First-principles data

* Ga0.4375In0.5625As–In0.4375Ga0.5625As0.5625Sb0.4375 heterointerface on InP(001): HSE06 with spin–orbit coupling conduction band offset of In0.4375Ga0.5625As0.5625Sb0.4375 with respect to Ga0.4375In0.5625As 0.272 eV, valence band offset of Ga0.4375In0.5625As with respect to In0.4375Ga0.5625As0.5625Sb0.4375 -0.460 eV, calculated bandgap of Ga0.4375In0.5625As 0.601 eV, calculated bandgap of In0.4375Ga0.5625As0.5625Sb0.4375 0.412 eV
* AgTaO3–Ag0.5K0.5NbO3 heterointerface on Ag0.5K0.5NbO3(001): a dielectric-dependent hybrid with spin–orbit coupling (remark: this method failed a lab check: barrier for electrons) conduction band offset of Ag0.5K0.5NbO3 with respect to AgTaO3 -0.720 eV
* InP–InP0.1875As0.8125 heterointerface on InAs0.4375P0.5625(001): HSE06 with spin–orbit coupling conduction band offset of InP0.1875As0.8125 with respect to InP -0.379 eV, valence band offset of InP with respect to InP0.1875As0.8125 -0.346 eV, calculated bandgap of InP 1.224 eV, calculated bandgap of InP0.1875As0.8125 0.499 eV
* In0.9375Ga0.0625As0.75Sb0.25/In0.25Al0.75As0.1875Sb0.8125 on GaSb(001): HSE06 with spin–orbit coupling conduction band offset of In0.25Al0.75As0.1875Sb0.8125 with respect to In0.9375Ga0.0625As0.75Sb0.25 1.321 eV, valence band offset of In0.9375Ga0.0625As0.75Sb0.25 with respect to In0.25Al0.75As0.1875Sb0.8125 0.020 eV, calculated bandgap of In0.9375Ga0.0625As0.75Sb0.25 0.074 eV, calculated bandgap of In0.25Al0.75As0.1875Sb0.8125 1.416 eV
* β-Al0.5In0.25Ga1.25O3–β-Ga1.25Al0.75O3 heterointerface on β-Ga2O3(001): a dielectric-dependent hybrid with spin–orbit coupling conduction band offset of β-Ga1.25Al0.75O3 with respect to β-Al0.5In0.25Ga1.25O3 0.452 eV, calculated bandgap of β-Al0.5In0.25Ga1.25O3 5.159 eV, calculated bandgap of β-Ga1.25Al0.75O3 5.714 eV
* Ga0.6875Al0.3125N–AlN heterointerface on AlN(0001): HSE06 with spin–orbit coupling conduction band offset of AlN with respect to Ga0.6875Al0.3125N 1.064 eV, calculated bandgap of Ga0.6875Al0.3125N 3.965 eV, calculated bandgap of AlN 5.636 eV
* β-AlGa0.5In0.5O3–β-Al0.5In0.25Ga1.25O3 heterointerface on β-In0.25Ga1.75O3(010): a dielectric-dependent hybrid with spin–orbit coupling conduction band offset of β-Al0.5In0.25Ga1.25O3 with respect to β-AlGa0.5In0.5O3 0.115 eV, calculated bandgap of β-AlGa0.5In0.5O3 5.085 eV, calculated bandgap of β-Al0.5In0.25Ga1.25O3 5.067 eV
* CaZrO3–BiScO3 heterointerface on CaZrO3(001): a dielectric-dependent hybrid with spin–orbit coupling (remark: this method failed a lab check: barrier for electrons) conduction band offset of BiScO3 with respect to CaZrO3 -1.335 eV